Calculated properties

When PdLa4PTe2 [P2/m] is calculated with r²SCAN+rVV10, the spectral position of the reflectivity minimum is 420 nm and the R at the reflectance dip is 29 %.